W3HfCl10 [No. 12] (gap: G0W0, wavelength: 589, thickness: 500) was studied in an independent-particle absorption spectrum with spin-orbit coupling (r2SCAN, with G0W0's shift), where its calculated height of the onset of absorption above the band gap with spin-orbit coupling equals 0.02 eV, its refractive index at 589 nm with spin-orbit coupling equals 2.08 and its birefringence at 589 nm with spin-orbit coupling equals 0.014.